First-principles data

According to r2SCAN+rVV10, an O atom (in C5H2F6O2; bonded to C, and to Si of the surface; accepting an H bond from O) of reacted hexafluoroacetylacetone (enol) (inserted into a surface Si-Si bond) on Si(100)-(2×1), with one NH2 and one H on each dimer, and every NH2 on the same side of the row (coverage 0.85 per nm²) (remark: other products may be lower) has a bond length O-C of 1.42 Å, a bond length O-Si (to the surface) of 1.69 Å, a hydrogen-bond length from H to its acceptor (accepted from O) of 1.80 Å and a height above the adsorbate-free surface's top heavy atom of -0.3 Å. At the r2SCAN+rVV10 level, an O atom (bonded to C and Si; one of 3 alike) of intact adsorbed Si(OEt)4 on amorphous Al2O3 bearing 7.2 OH groups per square nanometer (0.45 nm⁻² coverage) (remark: one small patch, and a learned potential made the glass; the surface is metastable, as it has a lower form) shows a bond length O-C of 1.42 Å, a bond length O-Si of 1.62 Å and a height above the adsorbate-free surface's top heavy atom of 2.3 Å. According to r2SCAN+rVV10, an O atom (in CHO2; bonded to C, and to Zn of the surface; one of 2 alike) of the adsorbed product of the step OH* + HCOOH → O2CH* + H2O on hydroxyl-covered wurtzite-type ZnO(0001) bearing 5.6 bridge-bonded OH groups per square nanometer (0.92 nm⁻² coverage) (remark: the slab has an unscreened polarization field; the product may have lower forms) has a bond length O-C of 1.25 Å, a bond length O-Zn (to the surface) of 2.02 Å and a height above the adsorbate-free surface's top heavy atom of 0.6 Å. At the r2SCAN+rVV10 level, an O atom (in C12H10Co2O6; bonded to C, and to 2 Al of the surface; one of 2 alike) of reacted dicobalt hexacarbonyl tert-butylacetylene (rearranged) on clean (111) surface of aluminum (0.91 nm⁻² coverage) (remark: other products may be lower) shows a bond length O-C of 1.39 Å, a shortest bond length O-Al (to the surface) of 1.86 Å, a longest bond length O-Al (to the surface) of 1.97 Å and a height above the adsorbate-free surface's top heavy atom of 1.4 Å. At the r2SCAN+rVV10 level, an O atom (bonded to C and Si, and to Zr of the surface; one of 3 alike) of intact adsorbed Si(OEt)4 on bare monoclinic ZrO2(-111) (coverage 0.75 per nm²) shows a bond length O-C of 1.45 Å, a bond length O-Si of 1.74 Å, a bond length O-Zr (to the surface) of 2.31 Å and a height above the adsorbate-free surface's top heavy atom of 1.2 Å. According to r2SCAN+rVV10, an O atom (bonded to C, and to Hf of the surface) of intact adsorbed EtCOOH on fluorinated monoclinic HfO2(-111), with 18.3 F per nm² (coverage 0.76 per nm²) (remark: the surface is metastable, as it has a lower form; a bond of the surface opens) has a bond length O-C of 1.25 Å, a bond length O-Hf (to the surface) of 2.17 Å and a height above the adsorbate-free surface's top heavy atom of 0.0 Å. At the r2SCAN+rVV10 level, an O atom (bonded to C, and to 3 Co of the surface) of intact adsorbed butanal on clean (0001) surface of cobalt (1.19 nm⁻² coverage) shows a bond length O-C of 1.37 Å, a shortest bond length O-Co (to the surface) of 2.00 Å, a longest bond length O-Co (to the surface) of 2.07 Å and a height above the adsorbate-free surface's top heavy atom of 1.5 Å. According to r2SCAN+rVV10, an O atom (bonded to C and Al, and to Ti of the surface) of intact adsorbed AlMe2(OiPr) on bare anatase TiO2(101) (coverage 0.86 per nm²) has a bond length O-C of 1.47 Å, a bond length O-Al of 1.88 Å, a bond length O-Ti (to the surface) of 2.03 Å and a height above the adsorbate-free surface's top heavy atom of 1.2 Å. At the r2SCAN+rVV10 level, an O atom (bonded to C and Ru) of intact adsorbed Ru(acac)3 on clean (110) surface of molybdenum (0.65 nm⁻² coverage) (remark: partly dissociated, with a bond stretched by over 18%; at best metastable, as a reacted form is lower) shows a bond length O-C of 1.27 Å, a bond length O-Ru of 2.08 Å and a height above the adsorbate-free surface's top heavy atom of 4.2 Å. At the r2SCAN+rVV10 level, an O atom (in C11H20O2; bonded to C, and to Si of the surface; accepting an H bond from O) of reacted 2,2,6,6-tetramethyl-3,5-heptanedione (enol) (turned into C12H23O2 (with CH3 from the slab, on Si)) on amorphous SiO2 with surface densities of 2.1 OSi(CH3)3 and 2.1 OH per nm² (0.69 nm⁻² coverage) (remark: one small patch, and a learned potential made the glass; the surface is metastable, as it has a lower form; other products may be lower) shows a bond length O-C of 1.45 Å, a bond length O-Si (to the surface) of 1.65 Å, a hydrogen-bond length from H to its acceptor (accepted from O) of 1.80 Å and a height above the adsorbate-free surface's top heavy atom of -0.1 Å.